Computed values

Formula	Space group	Theory	Remark	Result
NbV5Sn2	P-4m2	r2SCAN+SOC	doubtful: it includes the strain energy of another functional's geometry	E_form -0.10 eV per atom
Sc2Pd3Pt	R-3m	SevenNet-l3i5 (machine-learned potential)	-	average volume per atom 17.6 A^3/atom
Pb3ZnS4	P4/mmm	PBEsol	without LO-TO splitting	highest phonon wavenumber at q = 0 (without LO–TO splitting) 316 cm⁻¹
MnFe2	Cmcm	mBEEF	-	average DOS within approximately ±0.2 eV of the Fermi level 1.141 states/eV per atom